| Formula | System | Theory | Restoring force on the oxygen atom at t = 74.07 fs [eV/Å] | Restoring force on the oxygen atom at t = 98.07 fs [eV/Å] |
|---|---|---|---|---|
| α-cristobalite SiO2(101) with 4.9 single silanols per nm² | recoil ejection of O from the surface, O sitting 1.50 Å below the top atom, 2-fold coordinated to substrate Si, one run after a 12.07 eV kick straight out along the normal, lateral cell area 1.63 nm², 0 K | r2SCAN molecular dynamics | 0.17 | 0.07 |